compound & system & functional & remark & result \\
\hline
clean copper (111) surface & reaction Ru(EtCp)2 → C14H17Ru* + H* (by C-H scission; Ru(EtCp)2 = bis(ethylcyclopentadienyl)ruthenium) at a full inhibitor layer of pyrrole (bound by pyrrole → C4H4N* + ½ H2; 4.0 per nm²), 1.48 nm² periodic slab, gas held at 10 Pa & transition-state theory on r²SCAN+rVV10 & not checked against measurements; a product has no bond to the surface, and might desorb; assumes that the H is carried off; with estimated vibrations & log10 of the net rate per site in s⁻¹, ignoring competing reactions (150 °C) -11.1; log10 of the net rate per site in s⁻¹, ignoring competing reactions (250 °C) -9.1; log10 of the net rate per site in s⁻¹, ignoring competing reactions (350 °C) -7.7 \\
amorphous Al2O3 with 7.2 OH/nm² & reaction iPrOH → OiPr* + H* (by O-H scission; iPrOH = isopropanol), 1.11 nm² periodic slab, gas held at 10 Pa & transition-state theory on optB88-vdW//r²SCAN+rVV10 & r2SCAN+rVV10 missed its lab check on sticking probabilities; one patch of a glass that a learned potential made; the product can fall back, so it assumes a further step that takes 1 s; the product is barely a minimum; the slab has a lower form; with estimated vibrations & log10 of the net rate per site in s⁻¹, ignoring competing reactions (150 °C) -6.6; log10 of the net rate per site in s⁻¹, ignoring competing reactions (250 °C) -7.3; log10 of the net rate per site in s⁻¹, ignoring competing reactions (350 °C) -8.3; log10 of the net rate per site in s⁻¹, ignoring competing reactions (450 °C) -9.1 \\
amorphous SiO2 with 4.1 OH/nm² & reaction O-H* + Hf(NEtMe)4 → O-Hf(NEtMe)3* + HNEtMe (with further changes of bonds; Hf(NEtMe)4 = tetrakis(ethylmethylamido)hafnium), 1.45 nm² periodic slab, gas held at 10 Pa & transition-state theory on HSE06-D3(BJ)//r²SCAN+rVV10 & r2SCAN+rVV10 missed its lab check on sticking probabilities; an upper limit; no saddle was found; one patch of a glass that a learned potential made; other bonds change too; the slab has a lower form & log10 of the net rate per site in s⁻¹, ignoring competing reactions (150 °C) 4.1; log10 of the net rate per site in s⁻¹, ignoring competing reactions (250 °C) 4.1; log10 of the net rate per site in s⁻¹, ignoring competing reactions (350 °C) 4.0; log10 of the net rate per site in s⁻¹, ignoring competing reactions (450 °C) 4.0 \\
bare W(110) & reaction Hf(OiPr)4 → C12H27HfO4* + H* (by C-H scission; Hf(OiPr)4 = tetraisopropoxohafnium) at a full inhibitor layer of acetic acid (bound by AcOH → C2H3O2* + ½ H2; 7.4 per nm²), 1.48 nm² cell, gas at 10 Pa & transition-state theory on rev-vdW-DF2//r²SCAN+rVV10 & not checked against measurements; from a constrained structure, not a true saddle; the final products' energy is unknown; the inhibitors move aside, over an unknown barrier; with estimated vibrations & log10 of the net rate per site in s⁻¹, ignoring competing reactions (150 °C) -49.5; log10 of the net rate per site in s⁻¹, ignoring competing reactions (250 °C) -41.2; log10 of the net rate per site in s⁻¹, ignoring competing reactions (350 °C) -35.6 \\
non-crystalline Si3N4 with 4.3 surface NH2 and 4.3 surface NH per square nanometer & reaction N-H* + PH3 → N-PH2* + H2, 1.16 nm² periodic slab, gas held at 10 Pa & transition-state theory on rev-vdW-DF2//r²SCAN+rVV10 & this method missed its lab check on sticking probabilities; its edge-sharing tetrahedra may be unusually reactive; one patch of a glass that a learned potential made; the slab has a lower form & log10 of the net rate per site in s⁻¹, ignoring competing reactions (150 °C) -22.9; log10 of the net rate per site in s⁻¹, ignoring competing reactions (250 °C) -18.5; log10 of the net rate per site in s⁻¹, ignoring competing reactions (350 °C) -15.4; log10 of the net rate per site in s⁻¹, ignoring competing reactions (450 °C) -13.2 \\
clean ruthenium (0001) surface & reaction Ru(chd)(CO)3 → C9H7O3Ru* + H* (by C-H scission; Ru(chd)(CO)3 = tricarbonyl(1,3-cyclohexadiene)ruthenium) at a full inhibitor layer of butylphosphonic acid (bound by BuPO3H2 → PC4H10O3* + ½ H2; 5.7 per nm²), 1.57 nm² periodic slab, gas held at 10 Pa & transition-state theory on optB88-vdW//r²SCAN+rVV10 & not checked against measurements; a surface atom is drawn up, over an unknown barrier; from a constrained structure, not a true saddle; the final products' energy is unknown; the reference layer relaxed to a lower form; with estimated vibrations & log10 of the net rate per site in s⁻¹, ignoring competing reactions (150 °C) -72.8; log10 of the net rate per site in s⁻¹, ignoring competing reactions (250 °C) -59.7; log10 of the net rate per site in s⁻¹, ignoring competing reactions (350 °C) -50.7 \\
TiN(111), with a full layer of O in the places of the next N, and H on one O in three & reaction O-H* + MoF6 → O-MoF5* + HF, 0.93 nm² cell, gas at 10 Pa & transition-state theory on optB88-vdW//r²SCAN+rVV10 & r2SCAN+rVV10 missed its lab check on sticking probabilities; includes a rearrangement of the surface & log10 of the net rate per site in s⁻¹, ignoring competing reactions (150 °C) -1.7; log10 of the net rate per site in s⁻¹, ignoring competing reactions (250 °C) 0.8; log10 of the net rate per site in s⁻¹, ignoring competing reactions (350 °C) 2.5; log10 of the net rate per site in s⁻¹, ignoring competing reactions (450 °C) 3.4 \\
amorphous HfO2 with 6.7 OH per nm² & reaction [C4H9S]* + HfCp2Me2 → Me* + [C4H9S]Hf(C5H5)2Me (HfCp2Me2 = bis(cyclopentadienyl)dimethylhafnium) at a full inhibitor layer of butanethiol (bound by BuSH + OH* → C4H9S* + H2O; 3.3 per nm²), 1.19 nm² cell, gas at 10 Pa & transition-state theory on HSE06-D3(BJ)//r²SCAN+rVV10 & not checked against measurements; an unconfirmed saddle; one patch of a glass that a learned potential made; the separated products may be too high; with estimated vibrations & log10 of the net rate per site in s⁻¹, ignoring competing reactions (150 °C) -9.7; log10 of the net rate per site in s⁻¹, ignoring competing reactions (250 °C) -8.4; log10 of the net rate per site in s⁻¹, ignoring competing reactions (350 °C) -7.5 \\
hydroxylated m-ZrO2(-111) with 4.5 × 10¹⁴ bridging OH/cm² & reaction O-H* + HfCp(NMe2)3 → O-Hf(C5H5)(NMe2)2* + HNMe2 (HfCp(NMe2)3 = (cyclopentadienyl)tris(dimethylamido)hafnium), 1.33 nm² periodic slab, gas held at 10 Pa & transition-state theory on ωB97M-V//r²SCAN+rVV10 & r2SCAN+rVV10 missed its lab check on sticking probabilities; a lower, reacted state exists; includes a rearrangement of the surface & log10 of the net rate per site in s⁻¹, ignoring competing reactions (150 °C) 4.1; log10 of the net rate per site in s⁻¹, ignoring competing reactions (250 °C) 4.1; log10 of the net rate per site in s⁻¹, ignoring competing reactions (350 °C) 4.0; log10 of the net rate per site in s⁻¹, ignoring competing reactions (450 °C) 3.3 \\
bare Mo(110) & reaction Ru(tmm)(CO)3 → C7H5O3Ru* + H* (by C-H scission; Ru(tmm)(CO)3 = tricarbonyl(trimethylenemethane)ruthenium) at a full inhibitor layer of butanethiol (bound by BuSH → C4H9S* + ½ H2; 5.9 per nm²), less one molecule per cell,, 1.54 nm² cell, gas at 10 Pa & transition-state theory on optB88-vdW//r²SCAN+rVV10 & not checked against measurements; an unconfirmed saddle; assumes that the H is carried off; with estimated vibrations & log10 of the net rate per site in s⁻¹, ignoring competing reactions (150 °C) -7.7; log10 of the net rate per site in s⁻¹, ignoring competing reactions (250 °C) -6.8; log10 of the net rate per site in s⁻¹, ignoring competing reactions (350 °C) -6.2 \\